Simulation summary

* tetragonal Zn2SeS in #115: r²SCAN+D4 E_f -0.91 eV/atom
* Ruddlesden–Popper Sr3Ti2O7 in I4/mmm: HSE06 n-type Fermi surface complexity factor N_v*K* from HSE06 3.4, HSE06 electron effective mass along the lightest direction 0.42 m0, smallest HSE06 direct gap between the first and second conduction bands near the band edge 0.07 eV, assured n-type complexity factor calculated with the HSE06 hybrid functional 3.4, assured DOS mass m_d* for electrons from HSE06 1.40 m0, minimum vertical separation between the two lowest conduction bands near the CBM (HSE06, up to 5 eV) 0.07 eV